Simulation summary

At the r²SCAN level, a Br_O center (site 1 of 4) in n = 3 Ruddlesden–Popper Sr4Ti3O10 (with 10% bromine) shows a mean distance from the doped site to its 2 nearest neighbours of 2.583 Å and a change in volume per atom of 23.79 %.
According to HSE06, a Se_O center (site 1 of 3) in thortveitite-type Ca2As2O7 (on 1 of 21 sublattice sites) (remark: doubtful: the cell's symmetry or starting geometry may have kept it from a lower structure) has a mean distance from the doped site to its 2 nearest neighbours of 2.589 Å.
At the HSE06 level, As substituting for Se in K2AgVSe4 (space group Fddd) (1 in 16) shows a mean distance from the doped site to its 2 nearest neighbours of 2.440 Å and a change in volume per atom of 0.578 %.
According to r²SCAN, an O_F center in Rb2NaHgF6 (space group Fm-3m) (on 1 of 24 sublattice sites) (remark: doubtful: the cells may differ in a second way, such as a distortion that only some of them made, so their differences needn't come from the stated change) has a mean distance from the doped site to its 2 nearest neighbours of 2.136 Å and a change in volume per atom of -0.333 %.
At the r²SCAN level, a S_O center in Ba2ScIrO6 (space group Fm-3m) (on 1 of 18 sublattice sites) shows a mean distance from the doped site to its 2 nearest neighbours of 2.278 Å and a change in volume per atom of 4.172 %.
According to r²SCAN, a Nb_Zr center in Zr3InC (space group Pm-3m) (with 8.33% niobium) (remark: doubtful: the cells may differ in a second way, such as a distortion that only some of them made, so their differences needn't come from the stated change) has a mean distance from the doped site to its 2 nearest neighbours of 2.234 Å.
At the r²SCAN level, a S_O center (4-fold site) in KLaTi2O6 (space group C2/m) (on 1 of 18 sublattice sites) shows a mean distance from the doped site to its 2 nearest neighbours of 2.462 Å and a change in volume per atom of -0.692 %.
According to r²SCAN, a F_O center (5-fold site) in 6H hexagonal perovskite Ba3SrTa2O9 (on 1 of 18 sublattice sites) has a mean distance from the doped site to its 2 nearest neighbours of 2.410 Å and a change in volume per atom of -0.209 %.